Computed values

| Formula | System | Theory | Remark | Result |
|---|---|---|---|---|
| amorphous In-Ga-Zn oxide (In:Ga:Zn = 4:2:3) | O atom (bonded to 1 In and 3 Zn; 3.07 Å from the defect) at an O vacancy holding one H (charge -1; as H on metal; the missing O was bonded to 3 In and 1 Zn; nearest metals In at 2.2 Å, In at 2.2 Å, Zn at 2.3 Å, In at 2.3 Å and Ga at 3.2 Å) | DFT-r2SCAN | such values missed their lab check; a learned potential made the glass; it may ionize in a larger cell; metals trap two of the electrons, and in HSE06 such forms are almost never as stable as charge +1; the sign means little, as η is near 1 | quadrupole coupling C_Q of ¹⁷O 3.10 MHz; field-gradient asymmetry η 0.96 |
| reaction CClI2(g) + e⁻ → CI2(g) + Cl⁻(g) | - | PBE0-D3(BJ)//ωB97X-D3(BJ) | not checked against measurements | thermochemical threshold energy at 0 K -0.23 eV |
| fcc Cu | substitutional germanium impurity (Ge_Cu) | DFT-PBEsol | this method missed its lab check | isotropic principal value of the elastic dipole (positive if it expands the crystal) 3.7 eV |
| the gas-phase dissociation WI⁺ → W⁺ + I | - | ωB97M-V//ωB97X-D3(BJ) | not checked against measurements; includes a large, rough spin-orbit shift | dissociation energy at 0 K 2.80 eV |